Simulation summary

PBEsol run on Na₂PtH₆ (Fm3̄m), +1% equibiaxial strain in (001) finished: lowest optical phonon at the zone centre (negative if imaginary) = 135.9 cm⁻¹, mean electronic relative permittivity = 3.397, long-wavelength refractive index (mean over directions) = 1.843, birefringence (extraordinary less ordinary index) = 0.001
PBE run on Al3SbP2As2 (Fmm2) finished: lowest optical phonon at the zone centre (negative if imaginary) = 50.36 cm⁻¹
PBEsol run on ordered Hf₀.₂₅Ti₀.₇₅O₂ (Cmmm) (remark: doubtful) finished: lowest optical phonon at the zone centre (negative if imaginary) = -77.17 cm⁻¹
PET-OMAD-S (machine-learned potential) run on InGaAsSb (Pmm2) finished: lowest optical phonon at the zone centre (negative if imaginary) = 49.70 cm⁻¹
SevenNet-l3i5 (machine-learned potential) run on Ca₃ZnO₄ (P4/mmm) finished: lowest optical phonon at the zone centre (negative if imaginary) = -162.4 cm⁻¹
PBEsol run on CuAu-I ordered InGaAs2 (P-4m2) finished: lowest optical phonon at the zone centre (negative if imaginary) = 57.74 cm⁻¹
PBE run on NaAgO (F4̄3m) finished: lowest optical phonon at the zone centre (negative if imaginary) = 93.60 cm⁻¹
PET-MAD-S 1.6 (machine-learned potential) run on TaSbO5 (Cmcm) finished: lowest optical phonon at the zone centre (negative if imaginary) = -171.9 cm⁻¹
Stillinger-Weber (force field) run on WS₂, free-standing 2D crystal, biaxially strained in plane by -0.8% finished: lowest optical phonon at the zone centre (negative if imaginary) = 277.3 cm⁻¹
r2SCAN run on Co2GeSi (P21), +1.2% uniaxial strain along [001] finished: lowest optical phonon at the zone centre (negative if imaginary) = 118.6 cm⁻¹
PET-OMat-S (machine-learned potential) run on ordered Sc₀.₅In₀.₅N (P3m1) finished: lowest optical phonon at the zone centre (negative if imaginary) = 121.7 cm⁻¹
PBE run on monoclinic HfO2 (P21/c) finished: lowest optical phonon at the zone centre (negative if imaginary) = 109.5 cm⁻¹, mean electronic relative permittivity = 4.805, long-wavelength refractive index (mean over directions) = 2.192 [measured: HfO2 (monoclinic, P21/c): refractive index 1.89 (film, at 630 nm, sputtered 180 min, 780 nm thick, spectrophotometry); HfO2 (phase not stated): electronic permittivity 4 (from refractive index squared)]